Q: What does harmonic transition-state theory on rev-vdW-DF2 give for HCOOH* dissociation to HCOO* + H* on PF3/Mo(110) with 3.6 PF3 species/nm² (surface cell area 1.12 nm²) (remark: this method missed its lab check on clean surfaces' barriers; any barrier to entering the layer is left out)?
A: The base-10 logarithm of the reaction probability per incident gas molecule at 300 °C, if not blocked by the layer is 0.0.